DFT results

H2ZrTeO6 in #148, at p = 4 GPa / GLLB-SC / mean electron effective mass: 1.13 electron masses
Ce2CdHgO6 in R32, +3.6% biaxial strain in the (11-20) plane / PBEsol (remark: doubtful) / mean electron effective mass: 3.03 electron masses